Q: What does LDA (VWN) give for orthorhombic nickel monosilicide [Pmmn] (-2.25% uniaxial deformation along [100])?
A: The D(E) averaged from about 0.2 eV below to about 0.2 eV above E_F is 0.271 states/eV per atom and the average Fermi velocity is 5.806 10⁵ m/s.

Q: What does PBE+D3(BJ) give for 2H-tantalum disulphide (under 3 GPa)?
A: The D(E) averaged from about 0.2 eV below to about 0.2 eV above E_F is 0.751 states/eV per atom.

Q: What does PBEsol give for cubic GaAgK2H6 [Fm-3m] (under 3 GPa)?
A: The D(E) averaged from about 0.2 eV below to about 0.2 eV above E_F is 0.096 states/eV per atom.

Task: estimate the RPBE result for orthorhombic SnCuAg2 [Pmm2].
Answer: D(E) averaged from about 0.2 eV below to about 0.2 eV above E_F 0.282 states/eV per atom

Task: estimate the PBE result for tetragonal Zn2AuV [P4/mmm].
Answer: D(E) averaged from about 0.2 eV below to about 0.2 eV above E_F 0.599 states/eV per atom and average Fermi velocity 3.947 10⁵ m/s

Q: What does PBE give for tetragonal CrMoN [P4/nmm]?
A: The D(E) averaged from about 0.2 eV below to about 0.2 eV above E_F is 0.560 states/eV per atom.

Q: What does PBE give for orthorhombic PtW [Pmma]?
A: The D(E) averaged from about 0.2 eV below to about 0.2 eV above E_F is 0.671 states/eV per atom and the average Fermi velocity is 3.880 10⁵ m/s.

Task: estimate the PBE result for ZrTi3Si4 [Pm] (+5.4% shear strain between [100] and [010]).
Answer: D(E) averaged from about 0.2 eV below to about 0.2 eV above E_F 0.326 states/eV per atom, energy relative to the unstrained structure 12.39 meV per atom and τ_shear 4.639 GPa

Task: estimate the PBEsol result for Bi2RuFeO6 [R3] (+3.6% uniaxial strain along [0001], other dimensions held).
Answer: D(E) averaged from about 0.2 eV below to about 0.2 eV above E_F 0.702 states/eV per atom, spin polarization around the Fermi energy 26.49 %, maximum local spin moment 3.636 μB, energy relative to the unstrained structure 3.994 meV per atom and uniaxial stress (+ tensile, − compressive) 3.368 GPa

Q: What does revPBE give for PdSi [P213]?
A: The D(E) averaged from about 0.2 eV below to about 0.2 eV above E_F is 0.318 states/eV per atom.

Task: estimate the LDA result for tetragonal Co6WTa [P4/mmm] ((001) biaxial strain, ε = +1.6%).
Answer: D(E) averaged from about 0.2 eV below to about 0.2 eV above E_F 1.014 states/eV per atom

Q: What does r²SCAN+rVV10 give for orthorhombic Ga2OTeI2 [Pmm2]?
A: The D(E) averaged from about 0.2 eV below to about 0.2 eV above E_F is 0.124 states/eV per atom.